Calculated properties

compound, symmetry, case, theory, remark, result
Rh, -, "(110) slab, about 13 Å thick, with Ni for the outermost Rh", DFT-PBEsol, -, average nearest-neighbour interatomic distance 2.546 Å; out-of-plane distance between the outermost atoms 11.51 Å; substituent–host nearest-neighbor distance in the film 2.442 Å
FeB4(010) surface, "Pnnm, No. 58", 10.5 Å film, DFT-PBEsol, -, average nearest-neighbour interatomic distance 1.742 Å; slab thickness between the outermost nuclei 9.960 Å; smallest interatomic separation 1.631 Å
CoNi2Si6(11-20) surface, "P-3m1, No. 164", 7.5 Å film, DFT-PBEsol, -, average nearest-neighbour interatomic distance 2.300 Å; slab thickness between the outermost nuclei 5.750 Å; smallest interatomic separation 2.269 Å
HgGaAlO4(11-20) surface, "R3m, No. 160", 7.8 Å film, DFT-PBEsol, -, average nearest-neighbour interatomic distance 1.874 Å; slab thickness between the outermost nuclei 8.538 Å; smallest interatomic separation 1.775 Å
CuAsS, -, "(001) slab, about 11 Å thick, with Li for the outermost As", DFT-PBEsol, -, average nearest-neighbour interatomic distance 2.231 Å; out-of-plane distance between the outermost atoms 8.278 Å; substituent–host nearest-neighbor distance in the film 2.277 Å
Pd2Ni5, C2/m, "(100) surface, 8.3 Å film", DFT (LDA), -, average nearest-neighbour interatomic distance 2.401 Å; slab thickness between the outermost nuclei 7.182 Å; smallest interatomic separation 2.314 Å
Cd2ZnTe3(100) surface, "I-4m2, No. 119", 4.5 Å film, DFT-PBEsol, -, average nearest-neighbour interatomic distance 2.652 Å; slab thickness between the outermost nuclei 2.772 Å; smallest interatomic separation 2.555 Å
beta-WB, Cmcm, "(001) surface, 10.9 Å film", DFT-PBE, -, average nearest-neighbour interatomic distance 2.071 Å; slab thickness between the outermost nuclei 9.283 Å; smallest interatomic separation 1.822 Å
NaAuSe(11-20) surface, "P63/mmc, No. 194", 6.6 Å film, DFT-PBEsol, -, average nearest-neighbour interatomic distance 2.607 Å; slab thickness between the outermost nuclei 4.897 Å; smallest interatomic separation 2.446 Å
GaTe, "R3m, No. 160", "two-dimensional crystal, 3 layers", rev-vdW-DF2, -, average nearest-neighbour interatomic distance 2.571 Å; out-of-plane distance between the outermost atoms 21.80 Å; average interlayer distance d 8.394 Å
InGaAl2P4(11-20) surface, "P3m1, No. 156", 7.8 Å film, DFT-PBEsol, -, average nearest-neighbour interatomic distance 2.350 Å; slab thickness between the outermost nuclei 6.722 Å; smallest interatomic separation 2.290 Å
Ag, -, "(0001) film, about 12 Å thick, with Cu for the outermost Ag", DFT-PBEsol, -, average nearest-neighbour interatomic distance 2.682 Å; out-of-plane distance between the outermost atoms 8.781 Å; substituent–host nearest-neighbor distance in the film 2.636 Å
InGa2ScN4, P3m1, "(11-20) surface, 8.4 Å film", DFT-PBEsol, -, average nearest-neighbour interatomic distance 1.962 Å; slab thickness between the outermost nuclei 7.114 Å; smallest interatomic separation 1.839 Å
PdNiSi2(100) surface, "Pmn21, No. 31", 5.1 Å film, DFT-PBEsol, -, average nearest-neighbour interatomic distance 2.278 Å; slab thickness between the outermost nuclei 3.413 Å; smallest interatomic separation 2.225 Å
PtIn2, Fm-3m, "(111) surface, 14.9 Å film", DFT-PBE, -, average nearest-neighbour interatomic distance 2.792 Å; slab thickness between the outermost nuclei 13.03 Å; smallest interatomic separation 2.782 Å
Al4N3F3(100) surface, "C2, No. 5", 16.2 Å film, DFT-PBEsol, -, average nearest-neighbour interatomic distance 1.861 Å; slab thickness between the outermost nuclei 15.55 Å; smallest interatomic separation 1.799 Å
PtNiGe2(100) surface, "Pmn21, No. 31", 5.4 Å film, DFT-PBEsol, -, average nearest-neighbour interatomic distance 2.372 Å; slab thickness between the outermost nuclei 3.566 Å; smallest interatomic separation 2.301 Å
VO2, -, "(100) slab, about 9 Å thick, with S for the outermost O", DFT-PBE, -, average nearest-neighbour interatomic distance 1.916 Å; out-of-plane distance between the outermost atoms 9.929 Å; substituent–host nearest-neighbor distance in the film 2.263 Å
Al2Ga2P2AsSb, Cm, "(010) surface, 6.0 Å film", DFT-PBEsol, -, average nearest-neighbour interatomic distance 2.395 Å; slab thickness between the outermost nuclei 4.877 Å; smallest interatomic separation 2.320 Å
C54 TiSi2, Fddd, "(001) surface, 4.2 Å film", DFT-PBEsol, -, average nearest-neighbour interatomic distance 2.472 Å; slab thickness between the outermost nuclei 2.208 Å; smallest interatomic separation 2.443 Å
ScGaO3(001) surface, "C2/m, No. 12", 5.9 Å film, DFT-PBE, -, average nearest-neighbour interatomic distance 1.882 Å; slab thickness between the outermost nuclei 4.604 Å; smallest interatomic separation 1.808 Å
ScAlPAs(100) surface, "Pmn21, No. 31", 8.2 Å film, DFT-PBEsol, "doubtful: the cells may differ in a second way, such as a distortion that only some of them made, so their differences needn't come from the stated change", average nearest-neighbour interatomic distance 2.398 Å; slab thickness between the outermost nuclei 6.430 Å; smallest interatomic separation 2.312 Å
Cu2GaAlO4(11-20) surface, "P-3m1, No. 164", 5.8 Å film, DFT-PBEsol, -, average nearest-neighbour interatomic distance 1.829 Å; slab thickness between the outermost nuclei 4.639 Å; smallest interatomic separation 1.771 Å
LiNiOS, P3m1, "(11-20) surface, 4.5 Å film", DFT-PBEsol, -, average nearest-neighbour interatomic distance 1.960 Å; slab thickness between the outermost nuclei 3.283 Å; smallest interatomic separation 1.821 Å
CuIn2PS2(100) surface, "I-4m2, No. 119", 8.0 Å film, DFT-PBEsol, -, average nearest-neighbour interatomic distance 2.381 Å; slab thickness between the outermost nuclei 6.899 Å; smallest interatomic separation 2.221 Å
cubic Ag2O, Pn-3m, "(111) surface, 8.3 Å film", DFT-PBE, -, average nearest-neighbour interatomic distance 2.089 Å; slab thickness between the outermost nuclei 6.874 Å; smallest interatomic separation 2.058 Å
Mg4ZnO5(001) surface, "Immm, No. 71", 7.5 Å film, DFT-PBEsol, -, average nearest-neighbour interatomic distance 2.033 Å; slab thickness between the outermost nuclei 5.873 Å; smallest interatomic separation 1.995 Å
Bi2Sb2STe5(010) surface, "Cm, No. 8", 4.3 Å film, DFT-PBEsol, -, average nearest-neighbour interatomic distance 2.706 Å; slab thickness between the outermost nuclei 3.968 Å; smallest interatomic separation 2.436 Å
WIrO4(010) surface, "Cmmm, No. 65", 6.6 Å film, DFT (LDA), -, average nearest-neighbour interatomic distance 1.956 Å; slab thickness between the outermost nuclei 5.958 Å; smallest interatomic separation 1.934 Å
FeB-type TiSi(100) surface, "Pnma, No. 62", 9.8 Å film, DFT-PBE, -, average nearest-neighbour interatomic distance 2.466 Å; slab thickness between the outermost nuclei 8.172 Å; smallest interatomic separation 2.388 Å
TaNbC2(11-20) surface, "P-6m2, No. 187", 7.3 Å film, DFT (LDA), -, average nearest-neighbour interatomic distance 2.057 Å; slab thickness between the outermost nuclei 5.915 Å; smallest interatomic separation 2.000 Å
CoCuSn2(10-10) surface, "P-3m1, No. 164", 13.8 Å film, DFT-PBEsol, -, average nearest-neighbour interatomic distance 2.514 Å; slab thickness between the outermost nuclei 12.26 Å; smallest interatomic separation 2.477 Å